* gas-phase silylation Pt(CH3)3Cp + Si2H6 → Pt(SiH3)(CH3)2Cp + SiH3CH3: PW6B95-D3(BJ)//ωB97X-D3(BJ) (remark: not checked against measurements; part of the path wasn't followed, so the barrier may be higher) 298 K activation enthalpy for the singlet channel measured from the separated-reactant asymptote 133.1 kJ/mol
* the gas-phase reaction BBr3 + H2S → BBr2(SH) + HBr: ωB97M(2)//PBE0-D3(BJ) (remark: not checked against measurements; the barrier from the reactants' complex may be much higher) ΔH‡ (298 K), one step, relative to separated reactants 76.4 kJ/mol